{"formula": "LaMoN2", "sg": "No. 123", "xc": "PET-OMat-S (machine-learned potential)", "shear modulus (Hill average) [GPa]": 114.4, "Young's modulus (Hill average) [GPa]": 282.3, "elastic constant C11 [GPa]": 480.0, "elastic constant C12 [GPa]": 146.7, "elastic constant C13 [GPa]": 80.68, "elastic constant C33 [GPa]": 194.0}
{"formula": "Ti2WSi2", "sg": "P4/mbm", "xc": "SevenNet-0 (machine-learned potential)", "shear modulus (Hill average) [GPa]": 61.45, "Young's modulus (Hill average) [GPa]": 164.7, "elastic constant C11 [GPa]": 274.7, "elastic constant C12 [GPa]": 159.5, "elastic constant C13 [GPa]": 140.6, "elastic constant C33 [GPa]": 177.1}
{"formula": "Cu2TeI3Br3", "sg": "No. 1", "xc": "HSE06+D3(BJ)", "shear modulus (Hill average) [GPa]": 9.94, "Young's modulus (Hill average) [GPa]": 25.64, "Poisson's ratio (Hill average)": 0.290}
{"formula": "ordered CdSi0.5Ge0.5P2", "sg": "No. 82", "xc": "PET-OMAD-S (machine-learned potential)", "shear modulus (Hill average) [GPa]": 35.58, "Young's modulus (Hill average) [GPa]": 92.37, "highest zone-centre vibration of the computed cell [cm⁻¹]": 454.3, "energy of mixing from CdGeP2 and CdSiP2 in the I-42d structure [meV/atom]": 0.581, "Poisson's ratio (Hill average)": 0.298, "longitudinal speed of sound in a polycrystal [km/s]": 5.341}
{"formula": "HgZn2SSe2", "sg": "No. 8", "xc": "Stillinger-Weber (force field)", "shear modulus (Hill average) [GPa]": 27.11, "Young's modulus (Hill average) [GPa]": 71.96, "Poisson's ratio (Hill average)": 0.327, "longitudinal speed of sound in a polycrystal [km/s]": 4.144, "transverse speed of sound in a polycrystal [km/s]": 2.100, "elastic Debye temperature [K]": 244.8}
{"formula": "Ba2SrSnO", "sg": "No. 123", "xc": "PBEsol", "shear modulus (Hill average) [GPa]": 29.83, "Young's modulus (Hill average) [GPa]": 72.86, "highest zone-centre vibration of the computed cell [cm⁻¹]": 204.1, "energy of mixing from Ba3SnO and Sr3SnO in the Pm-3m structure [meV/atom]": 18.39, "Poisson's ratio (Hill average)": 0.221, "longitudinal speed of sound in a polycrystal [km/s]": 3.879}
{"formula": "Y2LaNi", "sg": "No. 99", "xc": "PET-OMat-S (machine-learned potential)", "shear modulus (Hill average) [GPa]": 15.41, "Young's modulus (Hill average) [GPa]": 41.30, "elastic constant C11 [GPa]": 78.28, "elastic constant C12 [GPa]": 27.50, "elastic constant C13 [GPa]": 32.04, "elastic constant C33 [GPa]": 53.09}
{"formula": "NaBeAs", "sg": "No. 129", "xc": "PET-OMat-S+D3(BJ) (machine-learned potential)", "shear modulus (Hill average) [GPa]": 34.58, "Young's modulus (Hill average) [GPa]": 84.64, "elastic constant C11 [GPa]": 121.2, "elastic constant C12 [GPa]": 19.46, "elastic constant C13 [GPa]": 26.67, "elastic constant C33 [GPa]": 78.43}
{"formula": "TaV2Mo3", "sg": "No. 65", "xc": "PET-MAD-S 1.6 (machine-learned potential)", "shear modulus (Hill average) [GPa]": 68.22, "Young's modulus (Hill average) [GPa]": 180.9, "Poisson's ratio (Hill average)": 0.326, "longitudinal speed of sound in a polycrystal [km/s]": 5.065, "transverse speed of sound in a polycrystal [km/s]": 2.575, "elastic Debye temperature [K]": 345.7}
{"formula": "ordered Ba2Si0.5Ge0.5O2Se2", "sg": "No. 6", "xc": "PBEsol", "shear modulus (Hill average) [GPa]": 21.89, "Young's modulus (Hill average) [GPa]": 56.19, "Poisson's ratio (Hill average)": 0.283, "longitudinal speed of sound in a polycrystal [km/s]": 3.666, "transverse speed of sound in a polycrystal [km/s]": 2.015}
{"formula": "magnesium dioxide", "sg": "No. 205", "xc": "LDA", "shear modulus (Hill average) [GPa]": 93.48, "Young's modulus (Hill average) [GPa]": 233.1, "elastic constant C11 [GPa]": 288.8, "elastic constant C12 [GPa]": 85.73, "elastic constant C44 [GPa]": 88.46}
{"formula": "GaAl2As2Bi", "sg": "No. 119", "xc": "PET-MAD-S 1.6 (machine-learned potential)", "shear modulus (Hill average) [GPa]": 34.36, "Young's modulus (Hill average) [GPa]": 86.03, "elastic constant C11 [GPa]": 104.2, "elastic constant C12 [GPa]": 26.23, "elastic constant C13 [GPa]": 41.98, "elastic constant C33 [GPa]": 91.81}
{"formula": "BaZn3In", "sg": "No. 107", "xc": "PET-MAD-S 1.6 (machine-learned potential)", "shear modulus (Hill average) [GPa]": 15.35, "Young's modulus (Hill average) [GPa]": 41.03, "elastic constant C11 [GPa]": 83.06, "elastic constant C12 [GPa]": 9.03, "elastic constant C13 [GPa]": 35.80, "elastic constant C33 [GPa]": 49.30}
{"formula": "Sc2InAuO6", "sg": "No. 2", "xc": "MACE-MPA-0 (machine-learned potential)", "shear modulus (Hill average) [GPa]": 53.57, "Young's modulus (Hill average) [GPa]": 141.3, "highest zone-centre vibration of the computed cell [cm⁻¹]": 600.1, "energy of mixing from Sc3AuO6 and In3AuO6 in the P-1 structure [meV/atom]": 11.76, "Poisson's ratio (Hill average)": 0.319, "longitudinal speed of sound in a polycrystal [km/s]": 5.451}
{"formula": "Ca2PI", "sg": "No. 166", "xc": "PET-OMAD-S (machine-learned potential)", "shear modulus (Hill average) [GPa]": 21.21, "Young's modulus (Hill average) [GPa]": 52.61, "elastic constant C11 [GPa]": 70.60, "elastic constant C12 [GPa]": 19.38, "elastic constant C13 [GPa]": 19.14, "elastic constant C33 [GPa]": 50.73}
{"formula": "YGa2AlAs4", "sg": "No. 121", "xc": "PET-OMAD-S (machine-learned potential)", "shear modulus (Hill average) [GPa]": 15.02, "Young's modulus (Hill average) [GPa]": 41.61, "elastic constant C11 [GPa]": 76.36, "elastic constant C12 [GPa]": 52.35, "elastic constant C13 [GPa]": 52.39, "elastic constant C33 [GPa]": 76.90}